{"compound": "2×1-reconstructed Si(001) with rebonded SB steps, otherwise H-terminated", "system": "reaction SiH3Cl(g) → SiH3* + Cl* (dissociative adsorption) at two neighbouring rebonded atoms at a step's foot (bare Si and bare Si), slab model with a 4.73 nm² lateral cell", "method": "rev-vdW-DF2//r2SCAN+rVV10", "remark": "not checked against measurements", "adsorption energy of the reactant before it reacts (negative values mean binding) [eV]": -0.31, "reaction energy ΔE, separated reactants → product [eV]": -2.57}